Calculated properties

C6H11NO4 (space group C2, monoclinic) was studied in r2SCAN+rVV10, where its B0 equals 18 GPa. Within r2SCAN+rVV10, Rb4AgI2Br (space group P2/m, monoclinic) is found to have a principal component of the electric field gradient at the silver site of 0.58 ×10²¹ V/m², an asymmetry parameter η of the Ag EFG tensor of 0.49, a principal component of the electric field gradient at the bromine site of -0.79 ×10²¹ V/m², an asymmetry parameter η of the Br EFG tensor of 0.56, a magnitude of e²qQ/h at the Br site of 5.92 MHz and a frequency of the uppermost Br NQR line of 3.11 MHz.